First-principles data

According to r2SCAN+rVV10, tetragonal CoNiCu3Al5(110) surface (space group #99) (4.1 Å film) has an E_vac − E_F of 4.80 eV. At the hybrid DFT (HSE06) level, the (110) surface of PdAgZn2 (space group P4/mmm) (6.0 Å film) shows an E_vac − E_F of 4.38 eV. According to optB88-vdW, a film, in (10-11) orientation, of Sr4In2Ga (about 14 Å thick (on the ordered crystal's own axes), with Ca for the outermost Sr) has an E_vac − E_F of 2.36 eV. According to DFT (r2SCAN), B20 nickel monosilicide(001) surface (space group #198) (8.9 Å film) has an E_vac − E_F of 4.80 eV. When NiSi (Pnma) is measured, the work function is 4.84 eV. According to DFT-PBEsol, monoclinic Sr4RhPt(001) surface (space group #15) (8.3 Å film) has an E_vac − E_F of 2.75 eV. At the DFT (r2SCAN) level, the (110) surface of V5Mo3 (space group P4/mmm) (8.5 Å film) shows an E_vac − E_F of 4.68 eV. At the DFT-PBEsol level, monoclinic AuSn4Sb(001) surface (space group #15) (5.9 Å film) shows an E_vac − E_F of 4.30 eV. According to DFT (r2SCAN), trigonal discandium carbide(11-20) surface (space group #164) (8.2 Å film) has an E_vac − E_F of 3.03 eV. According to DFT-PBEsol, tetragonal Ta5W4Al(101) surface (space group #123) (9.6 Å film) has an E_vac − E_F of 4.07 eV. According to DFT (r2SCAN), a sheet of TaS2 has an E_vac − E_F of 5.13 eV. At the DFT (r2SCAN) level, a two-dimensional (2D) nanosheet of monoclinic VPt2S4Te2 (space group #12) (1 layer) (remark: doubtful: the cells may differ in a second way, such as a distortion that only some of them made, so their differences needn't come from the stated change) shows an E_vac − E_F of 5.41 eV. At the DFT-PBEsol level, monoclinic Pt2AuZn6(100) surface (space group #12) (8.1 Å film) shows an E_vac − E_F of 4.50 eV. At the vdW-DF2 level, the (10-10) surface of TiCoAl (space group P63/mmc) (10.8 Å film) shows an E_vac − E_F of 3.25 eV. According to GAM, monoclinic Y6AsSe5(010) surface (space group #12) (6.0 Å film) has an E_vac − E_F of 2.91 eV. According to MS-PBEl, the (101) surface of CrCuAl (space group P4/nmm) (8.3 Å film) has an E_vac − E_F of 3.90 eV. At the DFT (r2SCAN) level, the (10-10) surface of Y3NiSn5 (space group P-62m) (13.3 Å film) shows an E_vac − E_F of 3.27 eV. According to DFT (r2SCAN), tetragonal WCo2Al(110) surface (space group #123) (5.7 Å film) has an E_vac − E_F of 4.76 eV. At the DFT (r2SCAN) level, orthorhombic CrRu2(100) surface (space group #62) (10.3 Å film) shows an E_vac − E_F of 4.42 eV. At the BLYP level, a (100) film of Fe2Pd3Ni (about 12 Å thick ({112} on the underlying tetragonal axes), with Mn for the outermost Fe) shows an E_vac − E_F of 3.65 eV. According to DFT (r2SCAN), a film, in (001) orientation, of Pt2NiCu3 (about 11 Å thick (on the ordered crystal's own axes), with Co for the outermost Cu) has an E_vac − E_F of 5.11 eV. At the DFT (r2SCAN) level, the (10-10) surface of Hf6AgSb2 (space group P-62m) (13.3 Å film) shows an E_vac − E_F of 4.03 eV. At the DFT-PBEsol level, tetragonal Ca3Pd2Ag(110) surface (space group #123) (7.5 Å film) shows an E_vac − E_F of 3.14 eV. According to DFT-PBEsol, orthorhombic HfMoO4(100) surface (space group #65) (10.0 Å film) has an E_vac − E_F of 4.79 eV. According to DFT-PBEsol, trigonal La6RhCo2(11-20) surface (space group #162) (13.9 Å film) has an E_vac − E_F of 2.65 eV. At the DFT (r2SCAN) level, the (110) surface of TiTaMoAl (space group P4mm) (4.6 Å film) shows an E_vac − E_F of 4.94 eV. At the r2SCAN+D4 level, rhombohedral La2BiTe(11-20) surface (space group #166) (9.2 Å film) shows an E_vac − E_F of 3.07 eV. According to DFT (r2SCAN), the (010) surface of TaNb3C2 (space group Pmn21) (10.9 Å film) has an E_vac − E_F of 3.28 eV. At the DFT (LDA) level, the (010) surface of BaPtAuBi2 (space group P21/m) (9.8 Å film) shows an E_vac − E_F of 3.60 eV. At the r2SCAN+SOC level, hexagonal Sc8Te(10-10) surface (space group #189) (21.7 Å film) shows an E_vac − E_F of 3.38 eV. At the DFT (LDA) level, a two-dimensional (2D) nanosheet of rhombohedral hafnium ditelluride (space group #166) (3 layers) (remark: doubtful) shows an E_vac − E_F of 5.01 eV. According to hybrid DFT (HSE06), tetragonal YZn2Ga2(100) surface (space group #139) (6.1 Å film) has an E_vac − E_F of 4.29 eV. According to WC, monoclinic NbMo5(010) surface (space group #12) (4.5 Å film) has an E_vac − E_F of 4.13 eV.